Calculated properties

- Ca2SnMoO6 (space group P21/c): DFT-HSE06 electronic permittivity 4.39, refractive index 2.09, birefringence 0.020, reflectance below the gap 0.125, electronic polarisability 15.4 Å³ per formula unit
- Sr<sub>6</sub>Se<sub>5</sub> (space group C2/m, No. 12): DFT-HSE06 electronic permittivity 6.46, refractive index 2.54, birefringence 0.022, reflectance below the gap 0.190, electronic polarisability 55.8 Å³ per formula unit
- NbCu<sub>3</sub>Te<sub>3</sub>S (space group R3m, No. 160): r2SCAN and r2SCAN+rVV10 electronic permittivity 8.71, ionic permittivity 0.32, refractive index 2.95, birefringence 0.165, reflectance below the gap 0.244, electronic polarisability 33.5 Å³ per formula unit
- olivine iron silicon sulfide: DFT-HSE06 electronic permittivity 6.39, refractive index 2.53, birefringence 0.121, reflectance below the gap 0.188, electronic polarisability 19.5 Å³ per formula unit
- hexagonal dysprosium hydroxide (space group P6<sub>3</sub>/m, No. 176): DFT-HSE06 electronic permittivity 3.03, refractive index 1.74, birefringence 0.049, reflectance below the gap 0.073, electronic polarisability 5.76 Å³ per formula unit
- YLu<sub>15</sub>O<sub>24</sub> (space group C2, No. 5): DFT-r2SCAN electronic permittivity 3.87, ionic permittivity 8.78, refractive index 1.97, birefringence 0.001, reflectance below the gap 0.106, electronic polarisability 65.1 Å³ per formula unit
- Rb3TlF6 (space group I4/mmm): DFT-r2SCAN (remark: has imaginary modes) electronic permittivity 2.04, refractive index 1.43, birefringence 0.015, reflectance below the gap 0.031, electronic polarisability 14.0 Å³ per formula unit, highest polar longitudinal frequency 456 cm-1
- MnMg<sub>2</sub>O<sub>4</sub> (space group Cmmm, No. 65): DFT-HSE06 electronic permittivity 3.97, refractive index 1.99, birefringence 0.517, reflectance below the gap 0.110, electronic polarisability 8.55 Å³ per formula unit
- Bi<sub>2</sub>CoO<sub>7</sub>S (space group Pbcm, No. 57): DFT-HSE06 electronic permittivity 3.92, refractive index 1.98, birefringence 0.124, reflectance below the gap 0.108, electronic polarisability 17.6 Å³ per formula unit
- olivine cobalt orthosilicate: DFT-HSE06 electronic permittivity 3.45, refractive index 1.86, birefringence 0.054, reflectance below the gap 0.090, electronic polarisability 7.96 Å³ per formula unit [lab value: Co2SiO4 (beta (modified spinel), Imma): refractive index 1.93 (at 589 nm, middle principal value)]
- HgZnS2 (space group Cm): DFT-HSE06 electronic permittivity 6.35, refractive index 2.52, birefringence 0.038, reflectance below the gap 0.186, electronic polarisability 13.8 Å³ per formula unit
- BrCl (space group Cmcm): r2SCAN and r2SCAN+rVV10 electronic permittivity 5.18, refractive index 2.28, birefringence 1.414, reflectance below the gap 0.152, electronic polarisability 7.81 Å³ per formula unit, highest polar longitudinal frequency 281 cm-1
- Na(CH<sub>4</sub>ON<sub>2</sub>)Cl·H<sub>2</sub>O (space group C2, No. 5): r2SCAN and r2SCAN+rVV10 electronic permittivity 2.31, ionic permittivity 1.97, refractive index 1.52, birefringence 0.080, reflectance below the gap 0.043, electronic polarisability 10.1 Å³ per formula unit
- RuSrTeO<sub>6</sub> (space group P312, No. 149): DFT-HSE06 electronic permittivity 3.94, refractive index 1.99, birefringence 0.381, reflectance below the gap 0.109, electronic polarisability 15.1 Å³ per formula unit
- Cr<sub>4</sub>FeAgSe<sub>8</sub> (space group F-43m, No. 216): DFT-HSE06 electronic permittivity 11.9, refractive index 3.46, birefringence 0.000, reflectance below the gap 0.304, electronic polarisability 55.8 Å³ per formula unit
- LiB<sub>13</sub>C<sub>2</sub> (space group Imma, No. 74): DFT-HSE06 electronic permittivity 6.39, refractive index 2.53, birefringence 0.095, reflectance below the gap 0.187, electronic polarisability 18.8 Å³ per formula unit
- Sm<sub>3</sub>NS<sub>3</sub> (space group Pnma, No. 62): DFT-HSE06 electronic permittivity 6.19, refractive index 2.49, birefringence 0.048, reflectance below the gap 0.182, electronic polarisability 23.7 Å³ per formula unit
- MoGd<sub>6</sub>O<sub>12</sub> (space group R-3, No. 148): DFT-HSE06 electronic permittivity 4.32, refractive index 2.08, birefringence 0.057, reflectance below the gap 0.123, electronic polarisability 33.5 Å³ per formula unit
- ScBiSr<sub>2</sub>O<sub>6</sub> (space group P2<sub>1</sub>/c, No. 14): DFT-HSE06 electronic permittivity 4.11, refractive index 2.03, birefringence 0.008, reflectance below the gap 0.115, electronic polarisability 16.8 Å³ per formula unit
- Ca4DyO(BO3)3 (space group Cm): DFT-HSE06 electronic permittivity 2.89, refractive index 1.70, birefringence 0.037, reflectance below the gap 0.067, electronic polarisability 20.5 Å³ per formula unit
- Rb2PuO2Cl4 (space group C2/m): r2SCAN+rVV10 and HSE06 electronic permittivity 2.77, ionic permittivity 2.64, refractive index 1.66, birefringence 0.109, reflectance below the gap 0.062, electronic polarisability 20.5 Å³ per formula unit
- V<sub>2</sub>LuO<sub>6</sub> (space group P-1, No. 2): DFT-HSE06 electronic permittivity 4.87, refractive index 2.21, birefringence 0.217, reflectance below the gap 0.142, electronic polarisability 14.1 Å³ per formula unit
- Sr<sub>2</sub>GeSe<sub>2</sub>S<sub>2</sub> (space group P2<sub>1</sub>/m, No. 11): r2SCAN and r2SCAN+rVV10 electronic permittivity 5.13, refractive index 2.26, birefringence 0.053, reflectance below the gap 0.150, electronic polarisability 25.3 Å³ per formula unit, highest polar longitudinal frequency 416 cm-1
- MnSr<sub>2</sub>TeO<sub>6</sub> (space group I4/m, No. 87): DFT-HSE06 electronic permittivity 3.84, refractive index 1.96, birefringence 0.035, reflectance below the gap 0.105, electronic polarisability 15.1 Å³ per formula unit
- Au<sub>2</sub>BaSiSe<sub>3</sub>S (space group P1, No. 1): r2SCAN and r2SCAN+rVV10 electronic permittivity 6.60, ionic permittivity 5.83, refractive index 2.57, birefringence 0.281, reflectance below the gap 0.193, electronic polarisability 32.6 Å³ per formula unit
- BiLa<sub>3</sub>O<sub>7</sub> (space group Cmcm, No. 63): DFT-HSE06 electronic permittivity 4.22, refractive index 2.06, birefringence 0.006, reflectance below the gap 0.119, electronic polarisability 21.8 Å³ per formula unit
- ZrBa<sub>4</sub>N<sub>4</sub> (space group P-1, No. 2): DFT-r2SCAN electronic permittivity 6.79, ionic permittivity 20.2, refractive index 2.61, birefringence 0.177, reflectance below the gap 0.198, electronic polarisability 31.9 Å³ per formula unit
- CaSr<sub>2</sub>Ba<sub>3</sub>S<sub>6</sub> (space group C2/m, No. 12): r2SCAN and r2SCAN+rVV10 electronic permittivity 4.46, ionic permittivity 7.38, refractive index 2.11, birefringence 0.008, reflectance below the gap 0.128, electronic polarisability 44.6 Å³ per formula unit
- Fe<sub>4</sub>CoMgO<sub>8</sub> (space group R3m, No. 160): DFT-HSE06 electronic permittivity 4.96, refractive index 2.23, birefringence 0.070, reflectance below the gap 0.145, electronic polarisability 20.2 Å³ per formula unit
- VIn<sub>3</sub>O<sub>7</sub> (space group Cmcm, No. 63): DFT-r2SCAN (remark: has imaginary modes) electronic permittivity 6.09, refractive index 2.47, birefringence 0.443, reflectance below the gap 0.179, electronic polarisability 19.8 Å³ per formula unit, highest polar longitudinal frequency 1025 cm-1
- Cu<sub>2</sub>SiO<sub>3</sub> (space group Imm2, No. 44): DFT-HSE06 electronic permittivity 3.96, refractive index 1.99, birefringence 0.126, reflectance below the gap 0.110, electronic polarisability 7.87 Å³ per formula unit
- V<sub>4</sub>O<sub>13</sub>As<sub>2</sub> (space group P1, No. 1): r2SCAN and HSE06 electronic permittivity 4.71, ionic permittivity 7.35, refractive index 2.17, birefringence 0.179, reflectance below the gap 0.136, electronic polarisability 27.6 Å³ per formula unit